Simulation summary

Within LAK on r2SCAN geometries, an In atom (neighbours O at 2.10, 2.11, 2.14, 2.21 and 2.38 Å; nearest metal Zn at 2.75 Å; 5.88 Å from the defect) at an O vacancy holding one H (charge 0; as H on metal; the missing O was bonded to 2 In and 1 Ga; nearest metals Ga at 1.6 Å, In at 2.3 Å, In at 3.2 Å, Ga at 3.3 Å and In at 3.6 Å) in amorphous InGaZnO4 of low density (4.75 g/cm³) (remark: not checked against measurements; a learned potential made the glass; the isotropic part lacks core polarization; this form is never the stable one in HSE06) is found to have an isotropic ¹¹⁵In hyperfine coupling of 92.0 MHz, a principal ¹¹⁵In hyperfine value (smallest in size) of 89.0 MHz, a principal ¹¹⁵In hyperfine value (middle in size) of 89.0 MHz and a principal ¹¹⁵In hyperfine value (largest in size) of 99.0 MHz.